DFT results

Calculations on TiTe (titanium(II) telluride) in Pnma, no. 62 with r2SCAN+rVV10 yield an enthalpy of formation of -0.80 eV per atom.

Calculations on Ti3MnFe4Co4AlSi3 in R3m, no. 160 with DFT (r2SCAN) yield a maximum local moment m_max of 3.16 μB, a magnetization of 0.38 T and an absolute DOS spin polarization at EF of 98 %.